Ag_Si defect 4.9 Å beneath the Ni/Si-terminated (111) surface of NiSi, indices refer to a cell with b < a < c; RPBE on rescaled rev-vdW-DF2 geometries (remark: the same calculation in rev-vdW-DF2 missed its lab check on pure metals); substitution energy (Ag taken from solid Ag, Si returned to solid Si): 1.82 eV
Si in place of one Ni atom 2.0 Å below the ferromagnetic Ni(111) surface; rev-vdW-DF2 (remark: this method missed its lab check on pure metals); substitution energy (Si taken from solid Si, Ni returned to ferromagnetic solid Ni): -1.61 eV; segregation energy (from the like site 4.0 Å deep, negative if this site is favored): -0.06 eV